Simulation summary

Al6As5Sb (P-4m2) | LDA (remark: doubtful) | mean electron effective mass 0.22 m_e
CaNa2SSiTe3 (Cm) | r²SCAN | mean electron effective mass 0.50 m_e
Cs3I5In2 (C2/m) | BLYP | mean electron effective mass 0.83 m_e
Au2Cs3I (P4/mmm) | vdW-DF3-opt1 | mean electron effective mass 0.35 m_e